DFT results

Ba3MnSn2O9 (space group #164), neutral point defect Mn_Sn, 30-atom simulation cell by r²SCAN → mean radial displacement of the defect's first coordination shell (positive outward) -0.090 Å, maximum host-atom displacement Δr_max 0.099 Å
Ca2Au3Zn4Al (space group #115), neutral point defect v_Zn (site 3 of 3), 30-atom simulation cell by r²SCAN → mean radial displacement of the defect's first coordination shell (positive outward) -0.178 Å, maximum host-atom displacement Δr_max 0.339 Å